Relaxed structures from a DFT study of N on O's site in TiO2 (I41/amd)

They can include metastable forms and reference structures, such as a clean host or a free molecule. Learned potentials proposed many of the starting structures, and made any amorphous part.

A periodic cell (NO107Ti54, charge +1), relaxed in HSE06:
162
Lattice="-3.7775 7.5551 9.5809 -7.5551 3.7775 -9.5809 -13.2214 -1.8888 4.7904" pbc="T T T"
O -15.13 2.842 -6.405
O -11.351 2.842 -6.391
O -7.571 2.81 -6.395
Ti -13.242 2.817 -5.981
Ti -9.454 2.827 -5.977
Ti -5.685 2.838 -6.004
O -13.225 4.722 -5.581
O -9.446 4.714 -5.569
O -17.011 2.836 -4.005
O -13.222 2.833 -4.017
O -9.449 2.827 -4.001
O -5.679 2.831 -4.023
O -9.411 6.601 -4.02
Ti -16.984 4.713 -3.587
Ti -13.214 4.739 -3.594
Ti -9.443 4.716 -3.591
O -15.103 4.725 -3.177
O -11.328 4.716 -3.173
O -7.555 4.713 -3.174
O -9.451 0.943 -1.614
O -17.008 0.955 -1.62
O -13.223 0.953 -1.617
O -5.688 0.98 -1.627
O -1.943 1.007 -1.646
O -20.767 4.699 -1.632
O -13.218 4.704 -1.624
O -9.447 4.735 -1.613
O -5.669 4.726 -1.625
O -16.988 4.755 -1.615
O -9.369 8.588 -1.621
Ti -11.343 0.931 -1.193
Ti -15.119 0.997 -1.22
Ti -7.575 0.951 -1.201
Ti -3.827 0.97 -1.198
Ti -18.889 4.72 -1.212
Ti -11.335 4.678 -1.197
Ti -7.554 4.719 -1.205
Ti -15.099 4.761 -1.201
Ti -11.146 8.402 -1.156
O -18.888 2.83 -0.792
O -11.331 2.818 -0.773
O -7.569 2.836 -0.777
O -3.806 2.847 -0.778
O -15.113 2.861 -0.788
O -18.893 6.613 -0.785
O -11.415 6.576 -0.764
O -7.556 6.613 -0.779
O -15.018 6.661 -0.774
N -11.805 10.268 -0.831
O -11.341 0.932 0.788
O -7.564 0.946 0.779
O -15.126 0.971 0.763
O -3.772 0.965 0.786
O -18.878 4.718 0.767
O -15.109 4.746 0.771
O -11.316 4.697 0.789
O -7.541 4.719 0.777
O -15.114 8.528 0.812
O -11.206 8.451 0.825
Ti -18.889 2.823 1.189
Ti -11.331 2.82 1.217
Ti -7.544 2.84 1.199
Ti -3.77 2.844 1.205
Ti -15.115 2.861 1.193
Ti -22.612 6.595 1.165
Ti -18.861 6.589 1.175
Ti -15.088 6.637 1.194
Ti -11.334 6.577 1.233
Ti -7.563 6.601 1.186
Ti -11.368 10.339 1.196
Ti -15.124 10.42 1.227
O -17.004 2.839 1.608
O -13.225 2.832 1.615
O -9.437 2.825 1.632
O -5.664 2.833 1.618
O -20.754 6.593 1.6
O -16.984 6.626 1.6
O -13.207 6.623 1.629
O -9.427 6.564 1.634
O -13.242 10.382 1.642
O -11.374 -1.048 3.181
O -15.119 2.838 3.164
O -11.335 2.825 3.182
O -7.547 2.839 3.182
O -3.766 2.84 3.17
O -18.865 6.606 3.161
O -15.102 6.61 3.177
O -11.326 6.581 3.195
O -7.543 6.609 3.179
Ti -13.313 -0.986 3.558
Ti -9.479 -0.959 3.595
Ti -17.005 2.831 3.583
Ti -13.231 2.803 3.585
Ti -9.433 2.815 3.589
Ti -5.661 2.792 3.597
Ti -1.871 2.813 3.579
Ti -20.7 6.62 3.605
Ti -16.968 6.615 3.591
Ti -13.213 6.611 3.612
Ti -9.423 6.608 3.6
Ti -5.671 6.688 3.568
O -13.265 0.936 4.001
O -9.472 0.943 4.015
O -17.001 4.725 4.004
O -13.243 4.709 4.016
O -9.444 4.712 4.033
O -5.638 4.744 4.018
O -20.733 8.503 4.02
O -17.006 8.499 4.005
O -13.231 8.49 4.019
O -9.452 8.483 4.011
O -13.135 -1.006 5.507
O -5.615 6.657 5.527
O -16.989 2.839 5.567
O -13.21 2.81 5.57
O -9.382 2.843 5.588
O -5.648 2.828 5.554
O -20.771 6.609 5.568
O -16.991 6.614 5.559
O -13.223 6.597 5.573
O -9.391 6.586 5.589
Ti -5.551 4.786 5.869
Ti -13.204 0.909 5.956
Ti -17.013 4.723 5.962
Ti -13.273 4.697 5.951
Ti -9.539 4.707 5.972
Ti -20.794 8.501 5.998
Ti -17.001 8.508 5.99
Ti -13.23 8.494 5.991
Ti -9.457 8.5 5.975
O -15.091 0.912 6.395
O -11.324 0.95 6.399
O -3.763 4.593 6.438
O -18.884 4.733 6.392
O -15.109 4.71 6.394
O -11.321 4.713 6.38
O -22.671 8.491 6.399
O -18.889 8.514 6.405
O -15.115 8.49 6.411
O -11.343 8.476 6.4
O -7.579 8.502 6.39
O -7.281 4.729 6.636
O -16.994 4.737 7.952
O -13.227 4.724 7.956
O -9.466 4.713 7.971
O -5.238 5.589 8.269
Ti -15.147 4.73 8.389
Ti -11.427 4.739 8.423
Ti -7.731 4.789 8.43
O -15.093 2.827 8.798
O -18.907 6.645 8.77
O -15.112 6.602 8.804
O -11.337 6.614 8.798
O -7.669 6.651 8.83
O -11.359 4.728 10.349
O -15.147 4.709 10.352
Ti -15.132 6.605 10.798
Ti -11.343 6.633 10.797
Ti -18.921 6.663 10.758
O -17.029 6.636 11.182
O -13.246 6.617 11.208
O -9.465 6.618 11.206

A periodic cell (NO107Ti54, charge +3, net moment 2 μB), relaxed in HSE06:
162
Lattice="-3.7775 7.5551 9.5809 -7.5551 3.7775 -9.5809 -13.2214 -1.8888 4.7904" pbc="T T T"
O -11.303 2.83 -6.418
O -7.537 2.836 -6.419
O -15.038 2.87 -6.394
Ti -16.739 2.554 -6.013
Ti -13.102 2.834 -5.964
Ti -9.403 2.834 -5.992
Ti -5.665 2.899 -5.999
O -13.2 4.719 -5.561
O -9.441 4.717 -5.576
O -16.89 2.881 -4.121
O -13.184 2.832 -4.015
O -9.436 2.839 -4.021
O -5.664 2.856 -4.008
O -9.457 6.605 -4.017
Ti -13.211 4.721 -3.587
Ti -9.443 4.718 -3.591
Ti -17.002 4.644 -3.409
O -11.324 4.732 -3.165
O -7.556 4.718 -3.161
O -15.084 4.697 -3.138
O -16.988 0.933 -1.624
O -13.215 0.949 -1.613
O -9.448 0.947 -1.614
O -1.932 0.947 -1.595
O -5.678 0.97 -1.614
O -20.803 4.739 -1.596
O -16.999 4.721 -1.584
O -13.201 4.735 -1.593
O -9.436 4.726 -1.609
O -5.668 4.725 -1.609
O -13.219 8.537 -1.619
O -9.441 8.471 -1.625
Ti -7.607 0.947 -1.207
Ti -15.075 0.966 -1.183
Ti -11.338 1.023 -1.21
Ti -3.859 0.96 -1.17
Ti -18.968 4.73 -1.183
Ti -15.035 4.731 -1.173
Ti -7.555 4.679 -1.197
Ti -11.303 4.771 -1.196
Ti -11.321 8.531 -1.204
O -18.893 2.842 -0.775
O -15.108 2.831 -0.772
O -7.557 2.822 -0.771
O -3.785 2.841 -0.774
O -11.336 2.856 -0.793
O -18.884 6.608 -0.785
O -15.102 6.613 -0.781
O -11.332 6.638 -0.78
O -7.547 6.58 -0.763
O -11.241 10.438 -0.801
O -15.08 0.938 0.788
O -7.606 0.927 0.784
O -11.32 0.961 0.759
O -3.799 0.951 0.776
O -18.897 4.726 0.789
O -15.092 4.727 0.789
O -11.329 4.748 0.776
O -7.571 4.71 0.803
O -15.101 8.501 0.77
O -11.327 8.533 0.763
Ti -15.118 2.838 1.206
Ti -7.572 2.813 1.213
Ti -3.797 2.85 1.203
Ti -18.884 2.869 1.229
Ti -11.356 2.855 1.187
Ti -22.672 6.594 1.196
Ti -18.87 6.617 1.212
Ti -15.112 6.614 1.204
Ti -11.355 6.63 1.19
Ti -7.533 6.571 1.233
Ti -15.076 10.386 1.161
Ti -11.315 10.412 1.178
O -17.001 2.833 1.619
O -13.229 2.828 1.615
O -9.466 2.849 1.606
O -5.692 2.826 1.628
O -20.775 6.58 1.617
O -16.993 6.612 1.615
O -13.216 6.631 1.617
O -9.446 6.652 1.633
O -13.207 10.399 1.599
O -7.598 2.764 3.18
O -3.802 2.833 3.181
O -15.12 2.861 3.175
O -11.356 2.929 3.162
O -18.883 6.595 3.171
O -15.108 6.619 3.173
O -11.332 6.626 3.18
O -7.553 6.625 3.183
N -11.221 -0.341 3.401
Ti -9.457 6.734 3.545
Ti -13.423 -0.904 3.62
Ti -16.995 2.838 3.6
Ti -5.695 2.819 3.598
Ti -1.938 2.806 3.595
Ti -13.241 2.865 3.594
Ti -9.478 3.086 3.556
Ti -20.775 6.484 3.557
Ti -16.988 6.604 3.596
Ti -13.224 6.618 3.595
Ti -5.656 6.593 3.602
O -10.419 0.55 3.653
O -13.296 0.98 4.021
O -16.998 4.725 4.018
O -13.246 4.74 4.019
O -5.695 4.715 4.012
O -9.425 4.796 4.033
O -20.783 8.411 3.984
O -16.994 8.5 4.011
O -13.217 8.506 4.011
O -9.445 8.53 4.022
O -9.441 2.529 5.314
O -13.268 -0.92 5.574
O -17.013 2.836 5.575
O -13.208 2.844 5.579
O -5.67 2.829 5.575
O -20.77 6.602 5.585
O -16.993 6.611 5.572
O -13.202 6.618 5.575
O -9.445 6.643 5.618
O -5.658 6.61 5.578
Ti -13.252 0.973 6.003
Ti -16.996 4.724 5.986
Ti -13.215 4.733 5.986
Ti -5.66 4.706 5.987
Ti -9.431 4.886 6.036
Ti -20.756 8.416 6.037
Ti -16.991 8.49 5.976
Ti -13.227 8.504 5.97
Ti -9.451 8.587 6.007
O -11.358 0.887 6.443
O -15.133 0.953 6.416
O -18.885 4.718 6.415
O -15.107 4.711 6.406
O -11.308 4.675 6.392
O -7.568 4.676 6.394
O -3.779 4.721 6.4
O -18.877 8.506 6.406
O -15.105 8.51 6.403
O -11.335 8.521 6.412
O -7.547 8.518 6.401
O -22.641 8.568 6.399
O -16.997 4.713 7.97
O -13.21 4.728 7.96
O -9.439 4.745 7.959
Ti -15.116 4.65 8.36
Ti -11.345 4.685 8.374
Ti -7.537 4.71 8.387
O -15.116 2.822 8.788
O -18.873 6.61 8.82
O -15.11 6.61 8.786
O -11.316 6.608 8.8
O -7.561 6.617 8.796
O -15.115 4.703 10.348
O -11.333 4.714 10.356
Ti -15.103 6.6 10.609
Ti -18.917 6.603 10.742
Ti -11.261 6.61 10.715
O -9.434 6.605 11.181
O -13.267 6.505 11.261
O -16.913 6.586 11.295

A periodic cell (NO107Ti54, charge +5), relaxed in HSE06:
162
Lattice="-3.7775 7.5551 9.5809 -7.5551 3.7775 -9.5809 -13.2214 -1.8888 4.7904" pbc="T T T"
O -15.03 2.896 -6.517
O -11.326 2.825 -6.418
O -7.54 2.821 -6.343
Ti -16.711 2.834 -5.869
Ti -13.129 2.838 -5.934
Ti -9.487 2.82 -5.943
Ti -5.552 2.843 -5.927
O -13.201 4.734 -5.577
O -9.446 4.696 -5.602
O -9.429 6.578 -4.064
O -17.009 2.83 -3.957
O -13.217 2.838 -4.043
O -9.459 2.829 -4.023
O -5.645 2.84 -3.994
Ti -16.999 4.742 -3.563
Ti -9.424 4.724 -3.584
Ti -13.225 4.758 -3.585
O -15.106 4.72 -3.168
O -11.33 4.705 -3.177
O -7.555 4.708 -3.179
O -16.954 0.943 -1.555
O -13.2 0.944 -1.611
O -9.448 0.94 -1.635
O -5.712 0.951 -1.626
O -1.995 0.958 -1.565
O -20.77 4.71 -1.633
O -17.001 4.733 -1.592
O -13.214 4.726 -1.618
O -9.436 4.72 -1.633
O -5.679 4.765 -1.609
O -13.275 8.51 -1.611
Ti -15.046 0.976 -1.154
Ti -11.334 0.993 -1.238
Ti -7.615 0.976 -1.192
Ti -3.935 0.971 -1.16
Ti -11.328 4.643 -1.241
Ti -18.872 4.702 -1.177
Ti -15.104 4.718 -1.198
Ti -7.558 4.739 -1.187
Ti -11.571 8.26 -1.2
O -18.871 2.843 -0.766
O -15.092 2.83 -0.761
O -11.311 2.843 -0.795
O -7.558 2.835 -0.772
O -3.825 2.843 -0.793
O -18.898 6.626 -0.758
O -15.105 6.606 -0.796
O -11.288 6.556 -0.786
O -7.62 6.646 -0.774
O -11.362 0.964 0.723
O -15.084 8.499 0.75
O -11.374 8.609 0.682
O -15.068 0.934 0.817
O -7.622 0.915 0.774
O -3.803 0.945 0.76
O -18.929 4.744 0.791
O -15.105 4.728 0.783
O -11.315 4.723 0.798
O -7.562 4.728 0.776
Ti -22.652 6.582 0.975
Ti -14.994 10.378 1.129
Ti -18.902 2.846 1.22
Ti -15.117 2.841 1.217
Ti -11.314 2.819 1.23
Ti -7.56 2.843 1.198
Ti -3.785 2.851 1.186
Ti -11.304 6.538 1.241
Ti -18.827 6.622 1.163
Ti -15.073 6.599 1.155
Ti -7.565 6.615 1.205
Ti -11.282 10.368 1.433
O -16.999 2.847 1.62
O -9.44 2.821 1.623
O -5.676 2.816 1.612
O -13.215 2.868 1.626
O -13.201 6.634 1.593
O -17.004 6.655 1.573
O -9.443 6.654 1.618
O -13.203 10.4 1.626
O -20.926 6.62 1.772
O -15.091 6.603 3.145
O -15.106 2.818 3.183
O -11.323 2.812 3.173
O -7.55 2.835 3.18
O -3.775 2.843 3.153
O -18.816 6.547 3.169
O -11.326 6.604 3.165
O -7.55 6.602 3.189
Ti -1.905 2.735 3.529
Ti -13.535 -0.729 3.649
Ti -17.003 2.838 3.578
Ti -9.429 2.813 3.601
Ti -5.671 2.812 3.575
Ti -13.222 2.913 3.557
Ti -20.53 6.621 3.648
Ti -16.898 6.61 3.597
Ti -13.195 6.633 3.574
Ti -9.405 6.606 3.608
Ti -5.648 6.607 3.574
O -22.704 7.188 3.602
N -23.002 8.39 3.609
O -13.185 0.982 4.006
O -16.972 4.723 4.002
O -13.21 4.729 4.001
O -9.449 4.716 4.009
O -5.667 4.732 4.026
O -16.999 8.503 3.994
O -13.222 8.49 3.995
O -9.44 8.502 4.017
O -9.414 0.937 4.055
O -20.481 8.503 4.099
O -13.216 -1.068 5.476
O -16.986 6.617 5.548
O -16.999 2.831 5.569
O -13.222 2.83 5.586
O -9.458 2.838 5.582
O -5.645 2.842 5.578
O -20.739 6.612 5.61
O -13.228 6.611 5.552
O -9.466 6.609 5.564
O -5.574 6.609 5.607
Ti -5.737 4.733 5.942
Ti -13.187 1.02 6.037
Ti -17.015 4.706 5.955
Ti -13.231 4.74 5.977
Ti -9.483 4.714 5.955
Ti -20.71 8.489 6.041
Ti -16.996 8.48 5.971
Ti -13.23 8.483 5.971
Ti -9.512 8.49 5.953
O -15.1 0.884 6.367
O -11.333 0.927 6.411
O -18.888 4.722 6.409
O -15.117 4.723 6.369
O -11.347 4.726 6.401
O -7.555 4.739 6.376
O -22.623 8.481 6.445
O -15.114 8.519 6.38
O -11.352 8.511 6.385
O -7.572 8.477 6.383
O -3.633 4.631 6.528
O -18.853 8.51 6.454
O -17.002 4.72 7.945
O -13.233 4.735 7.947
O -9.466 4.702 7.959
Ti -15.137 4.733 8.312
Ti -11.392 4.726 8.368
Ti -7.671 4.717 8.385
O -3.472 6.637 8.401
O -15.081 2.808 8.725
O -15.101 6.621 8.721
O -18.889 6.6 8.838
O -11.286 6.606 8.772
O -7.565 6.61 8.781
O -15.201 4.711 10.272
O -11.446 4.753 10.382
Ti -15.243 6.622 10.603
Ti -19.012 6.601 10.74
Ti -11.065 6.61 10.687
O -9.361 6.583 11.106
O -16.904 6.668 11.388
O -13.841 6.582 11.734

A periodic cell (NO107Ti54, charge +6, net moment 1 μB), relaxed in HSE06:
162
Lattice="-3.7775 7.5551 9.5809 -7.5551 3.7775 -9.5809 -13.2214 -1.8888 4.7904" pbc="T T T"
O -15.134 2.827 -6.403
O -11.36 2.843 -6.36
O -7.532 2.828 -6.284
Ti -13.292 2.81 -5.958
Ti -9.423 2.858 -5.927
Ti -5.564 2.864 -5.915
O -13.235 4.698 -5.601
O -9.439 4.728 -5.555
O -20.711 2.268 -4.413
O -17.013 2.826 -4.009
O -13.245 2.827 -4.022
O -9.439 2.845 -3.97
O -5.616 2.833 -3.96
O -9.456 6.616 -4.004
Ti -17.014 4.719 -3.591
Ti -13.232 4.72 -3.596
Ti -9.433 4.748 -3.555
O -15.122 4.71 -3.18
O -11.338 4.693 -3.176
O -7.549 4.731 -3.166
O -13.216 0.95 -1.615
O -9.458 0.945 -1.61
O -5.694 0.922 -1.566
O -16.961 0.974 -1.572
O -17.009 4.747 -1.621
O -13.227 4.691 -1.636
O -9.45 4.72 -1.61
O -5.659 4.722 -1.598
O -20.781 4.779 -1.594
O -9.437 8.562 -1.597
Ti -11.149 8.255 -1.254
Ti -11.369 0.925 -1.202
Ti -15.092 1.022 -1.211
Ti -7.646 0.951 -1.167
Ti -3.978 1.14 -1.203
Ti -11.342 4.606 -1.244
Ti -18.872 4.712 -1.18
Ti -15.108 4.685 -1.23
Ti -7.552 4.714 -1.194
O -18.881 2.837 -0.758
O -11.329 2.812 -0.763
O -7.559 2.832 -0.782
O -15.101 2.861 -0.778
O -3.699 2.861 -0.806
O -18.891 6.615 -0.786
O -15.027 6.596 -0.806
O -11.378 6.554 -0.829
O -7.579 6.618 -0.794
O -11.3 8.596 0.611
O -3.79 0.865 0.712
O -15.138 8.576 0.705
O -11.359 0.939 0.795
O -7.598 0.944 0.782
O -15.1 0.974 0.768
O -18.885 4.731 0.782
O -11.337 4.729 0.791
O -7.562 4.723 0.776
O -15.105 4.755 0.782
Ti -22.612 6.62 1.145
Ti -18.895 2.844 1.226
Ti -15.125 2.85 1.22
Ti -11.306 2.793 1.231
Ti -7.552 2.846 1.188
Ti -3.748 2.856 1.231
Ti -11.328 6.516 1.221
Ti -18.866 6.607 1.171
Ti -15.098 6.594 1.225
Ti -7.576 6.61 1.155
Ti -11.293 10.246 1.432
Ti -15.13 10.387 1.389
O -9.45 2.838 1.626
O -5.657 2.788 1.584
O -16.99 2.873 1.627
O -13.217 2.877 1.642
O -20.797 6.621 1.608
O -16.992 6.65 1.598
O -13.206 6.698 1.605
O -9.455 6.653 1.601
O -13.217 10.342 1.717
O -3.763 2.828 3.146
O -11.316 -0.954 3.165
O -11.334 2.812 3.194
O -7.554 2.832 3.166
O -15.1 2.861 3.181
O -18.877 6.604 3.162
O -15.099 6.619 3.155
O -11.325 6.62 3.157
O -7.565 6.605 3.153
Ti -13.056 -0.713 3.547
Ti -5.688 2.733 3.543
Ti -13.223 2.96 3.546
Ti -5.692 6.607 3.511
Ti -9.403 -0.958 3.626
Ti -9.436 2.804 3.599
Ti -1.887 2.795 3.606
Ti -16.999 2.91 3.583
Ti -20.69 6.616 3.606
Ti -16.984 6.639 3.584
Ti -9.414 6.619 3.591
Ti -13.204 6.681 3.576
O -5.67 4.707 3.945
O -9.448 0.943 4.016
O -16.989 4.735 4.007
O -9.461 4.73 4.028
O -13.216 4.76 4.015
O -20.773 8.499 4.022
O -17.005 8.491 4.004
O -13.231 8.517 4.028
O -13.274 0.979 4.091
O -9.428 8.49 4.055
O -5.672 2.804 5.52
O -5.679 6.608 5.488
O -16.979 2.819 5.577
O -9.442 2.838 5.584
O -13.221 2.911 5.629
O -20.74 6.612 5.559
O -17.003 6.615 5.558
O -13.221 6.648 5.569
O -9.352 6.604 5.595
Ti -5.661 4.713 5.779
Ti -9.52 4.722 5.939
Ti -17.005 4.736 5.971
Ti -13.251 4.85 6.006
Ti -20.77 8.488 5.996
Ti -17.003 8.491 5.986
Ti -13.239 8.547 6.004
Ti -9.485 8.49 5.964
Ti -13.217 1.2 6.068
O -15.078 0.854 6.393
O -11.368 0.887 6.393
O -18.894 4.717 6.371
O -15.12 4.755 6.407
O -11.326 4.766 6.401
O -18.885 8.513 6.414
O -15.114 8.505 6.413
O -11.314 8.495 6.412
O -3.869 4.606 6.451
O -7.414 4.651 6.529
O -22.621 8.42 6.504
O -7.463 8.571 6.493
O -17.015 4.725 7.949
O -13.247 4.747 7.967
O -9.489 4.726 7.998
O -5.407 5.594 8.111
O -5.587 7.861 8.115
Ti -7.787 4.545 8.375
Ti -15.176 4.712 8.374
Ti -11.442 4.72 8.42
O -7.293 6.601 8.542
N -5.971 6.677 8.518
O -15.116 2.839 8.805
O -18.893 6.626 8.755
O -15.115 6.607 8.807
O -11.346 6.613 8.806
O -15.211 4.719 10.369
O -11.372 4.722 10.354
Ti -18.896 6.612 10.591
Ti -15.063 6.601 10.739
Ti -11.339 6.619 10.754
O -13.245 6.591 11.183
O -9.467 6.599 11.202
O -17.091 6.679 11.246

A periodic cell (NO107Ti54, charge +7), relaxed in HSE06:
162
Lattice="-3.7775 7.5551 9.5809 -7.5551 3.7775 -9.5809 -13.2214 -1.8888 4.7904" pbc="T T T"
O -15.142 2.819 -6.411
O -11.36 2.848 -6.341
O -7.537 2.826 -6.299
Ti -13.309 2.81 -5.957
Ti -9.42 2.861 -5.928
Ti -5.563 2.851 -5.916
O -13.26 4.682 -5.616
O -9.438 4.73 -5.555
O -20.681 2.334 -4.368
O -17.014 2.83 -4.01
O -13.257 2.827 -4.019
O -9.44 2.843 -3.982
O -5.613 2.818 -3.961
O -9.483 6.614 -3.997
Ti -17.023 4.734 -3.595
Ti -13.222 4.713 -3.599
Ti -9.439 4.743 -3.552
O -15.119 4.725 -3.179
O -11.339 4.661 -3.169
O -7.555 4.728 -3.173
O -13.223 0.938 -1.616
O -9.475 0.935 -1.62
O -5.735 0.907 -1.595
O -16.971 0.971 -1.573
O -17.017 4.708 -1.63
O -13.229 4.703 -1.633
O -9.452 4.711 -1.61
O -5.668 4.722 -1.607
O -20.791 4.777 -1.599
O -9.37 8.503 -1.585
Ti -15.112 4.657 -1.251
O -1.887 0.525 -1.24
Ti -11.382 0.911 -1.195
Ti -7.669 0.942 -1.175
Ti -15.099 1.02 -1.232
Ti -4.037 1.192 -1.199
Ti -11.342 4.581 -1.238
Ti -18.875 4.697 -1.194
Ti -7.553 4.708 -1.199
Ti -11.059 8.214 -1.199
O -18.901 2.825 -0.763
O -11.335 2.794 -0.756
O -7.567 2.823 -0.791
O -15.108 2.853 -0.778
O -3.752 2.89 -0.804
O -15.131 6.55 -0.772
O -11.348 6.526 -0.813
O -18.874 6.608 -0.805
O -7.556 6.607 -0.788
O -11.276 8.579 0.636
O -3.837 0.815 0.665
O -15.13 8.629 0.658
O -11.39 0.917 0.803
O -7.604 0.931 0.768
O -15.091 0.968 0.761
O -18.878 4.723 0.771
O -15.088 4.73 0.808
O -11.352 4.705 0.804
O -7.573 4.71 0.774
Ti -18.905 2.829 1.218
Ti -15.125 2.826 1.231
Ti -11.319 2.775 1.241
Ti -7.563 2.838 1.174
Ti -3.759 2.9 1.23
Ti -15.097 6.528 1.231
Ti -11.34 6.487 1.242
Ti -22.553 6.606 1.15
Ti -18.841 6.585 1.151
Ti -7.588 6.594 1.154
Ti -11.293 10.265 1.43
Ti -15.14 10.393 1.423
O -9.457 2.812 1.621
O -5.663 2.768 1.562
O -16.997 2.87 1.624
O -13.225 2.861 1.646
O -20.771 6.618 1.588
O -9.459 6.638 1.598
O -16.984 6.657 1.589
O -13.217 6.704 1.593
O -13.22 10.366 1.688
O -3.768 2.824 3.134
O -18.86 6.601 3.148
O -11.284 -0.936 3.164
O -15.113 2.847 3.182
O -11.341 2.808 3.197
O -7.558 2.834 3.155
O -15.105 6.611 3.158
O -11.341 6.61 3.16
O -7.575 6.593 3.157
Ti -5.696 2.718 3.517
Ti -13.226 2.962 3.547
Ti -5.705 6.575 3.53
Ti -9.391 -0.955 3.643
Ti -13.004 -0.679 3.57
Ti -9.43 2.809 3.586
Ti -1.897 2.787 3.602
Ti -17.009 2.935 3.567
Ti -20.648 6.609 3.63
Ti -16.977 6.648 3.587
Ti -9.409 6.607 3.58
Ti -13.211 6.689 3.577
O -5.671 4.692 3.901
O -9.442 0.951 4.022
O -17.002 4.741 4.012
O -9.511 4.725 3.991
O -13.246 4.761 4.01
O -20.769 8.496 4.025
O -17.004 8.49 4.007
O -13.238 8.522 4.014
O -9.446 8.479 4.048
O -13.258 1.004 4.083
O -5.593 2.779 5.476
O -5.656 6.597 5.494
O -16.986 2.826 5.589
O -13.274 2.909 5.631
O -9.424 2.86 5.589
O -20.727 6.606 5.561
O -17.023 6.618 5.561
O -9.345 6.58 5.591
O -13.271 6.653 5.557
Ti -5.554 4.67 5.753
Ti -9.707 4.724 5.903
Ti -17.054 4.753 5.979
Ti -13.358 4.847 5.986
Ti -20.78 8.489 5.991
Ti -17.007 8.496 5.986
Ti -13.264 8.543 5.994
Ti -9.522 8.469 5.952
Ti -13.235 1.196 6.069
O -11.421 4.762 6.342
O -15.092 0.833 6.382
O -11.371 0.913 6.384
O -18.91 4.707 6.374
O -15.164 4.76 6.415
O -18.893 8.523 6.411
O -15.129 8.512 6.412
O -11.337 8.474 6.384
O -3.869 4.654 6.547
O -22.622 8.414 6.496
O -7.437 8.546 6.518
O -7.066 4.614 6.762
O -9.515 4.747 7.889
O -17.033 4.726 7.959
O -13.272 4.735 7.962
Ti -7.832 4.493 8.403
Ti -15.2 4.7 8.396
Ti -11.473 4.715 8.425
O -5.079 6.014 8.381
O -7.146 6.597 8.423
N -5.927 6.86 8.382
O -18.914 6.626 8.733
O -15.121 2.829 8.813
O -15.123 6.594 8.815
O -11.358 6.602 8.791
O -11.372 4.714 10.327
O -15.215 4.705 10.38
Ti -18.904 6.628 10.549
Ti -15.04 6.586 10.742
Ti -11.338 6.614 10.742
O -13.241 6.576 11.164
O -9.48 6.58 11.212
O -17.141 6.619 11.314
